DFT results

DFT-PBEsol run on MoS2 (molybdenum sulfide), isolated sheet, +1.5% uniaxial strain along a shortest lattice vector (remark: without LO-TO splitting) finished: highest zone-center phonon frequency = 470 cm⁻¹
r²SCAN+rVV10 run on Fe2Co4InAl intermetallic (R-3m), +3.6% biaxial strain in the (0001) plane, other dimensions held (remark: doubtful) finished: density of states within about 0.2 eV of the Fermi level = 0.539 states/eV per atom, spin polarisation near the Fermi level = -34.75 %
DFT-PBE run on hcp Fe, +0.75% biaxial strain in the (10-10) plane (remark: doubtful) finished: lowest optical phonon at the zone centre (negative if imaginary) = 228.4 cm⁻¹
DFT-PBE run on Li3Te4TaO12 (P1), -2.25% biaxial strain in the (001) plane, other dimensions held finished: hole mass (harmonic mean over directions) = 2.646 m_e, mean in-plane stress, positive in tension = -1.549 GPa